DFT results

At the GGA-PBEsol level, PbHg2MgTe4 (I-4) shows an average volume per atom of 37 A^3/atom.